Simulation summary

When an AlOsMoLi(110) slab (F-43m) (6.4 Å thick layer) is calculated with HSE06 hybrid DFT, the calculated E_gap is 0.00 eV.
We ran DFT (PBEsol) on AlAg₂ (P2/m) and found that its calculated E_gap is 0.00 eV.
When NiY₂As₂ (P6₃/mmc) is calculated with r2SCAN meta-GGA, the calculated E_gap is 0.00 eV.
When SnTaSc₂Ba₄O₁₂ (I4/mmm) is calculated with WC, the calculated E_gap is 0.00 eV.
When SrRbSb (P4/nmm) is calculated with HSEsol, the calculated E_gap is 1.68 eV.
We ran HSE06 hybrid DFT on a BiKO₂(100) slab (C2/c) (9.6 Å thick layer) and found that its calculated E_gap is 3.14 eV.
We ran HSE06 hybrid DFT on an ordered Hf₀.₅Zr₁.₅S₃(010) slab (C2/m) (10.7 Å thick layer) and found that its calculated E_gap is 0.00 eV.
We ran r2SCAN meta-GGA on the (110) surface of Sc4Te4Se (C2/m) (3.8 Å film) and found that its calculated E_gap is 0.00 eV.
When a Bi₃PS₃(010) slab (P2₁/m) (8.1 Å thick layer) is calculated with N12-SX, the calculated E_gap is 1.22 eV.
We ran HSE06 hybrid DFT on GaAlCuLiSe₄ (I-4) and found that its calculated E_gap is 2.03 eV.
We ran HSE06 hybrid DFT on an ordered Ga₀.₄Al₀.₆P₀.₈As₀.₂(010) slab (Imm2) (5.8 Å thick layer) and found that its calculated E_gap is 1.09 eV.
When a WMnBaO₆(11-20) slab (P312) (5.1 Å thick layer) is calculated with HSE06 hybrid DFT, the calculated E_gap is 3.26 eV.
We ran HSEsol on RbNiBr₃ (rubidium nickel tribromide) (P6₃/mmc) (remark: not the ground state) and found that its calculated E_gap is 3.17 eV.
We ran HISS on PbMgBr₄ (P2/m) and found that its calculated E_gap is 4.06 eV.
We ran r2SCAN meta-GGA on a Sn₃InLa₃(100) slab (C2/m) (11.4 Å thick layer) and found that its calculated E_gap is 0.00 eV.
When a (110) thin film of IrSr₂ (thickness ≈ 8 Å, Co substituted for the outermost Ir) is calculated with PBEsol+SOC, the calculated E_gap is 0.00 eV.
We ran QSGW on Sr₃Bi₂ (tristrontium dibismuthide) (P-3m1) and found that its calculated E_gap is 0.87 eV.
We ran HSE06 hybrid DFT on a Cu₄Ni₄Rh(001) slab (I4/mmm) (3.5 Å thick layer) and found that its calculated E_gap is 0.00 eV.
When W₆Ta₅Hf (Immm) is calculated with HISS, the calculated E_gap is 0.00 eV.
We ran GAM on a Pt₈Co(110) slab (I4/mmm) (17.5 Å thick layer) and found that its calculated E_gap is 0.00 eV.
We ran r2SCAN+SOC on SnAuPd₃ (C2/c) and found that its calculated E_gap is 0.00 eV.
We ran DFT-LDA on SnScSbTe₄ (Cm) and found that its calculated E_gap is 0.46 eV.
When a (110) thin film of ScRbCs₂F₆ (roughly 13 angstroms thick, using the ordered phase's crystallographic axes, outermost fluorine atoms replaced by hydrogen) is calculated with HISS+SOC, the calculated E_gap is 4.53 eV.
When CaPd2Zn2 (I4/mmm) is calculated with HSE06 hybrid DFT, the calculated E_gap is 0.00 eV.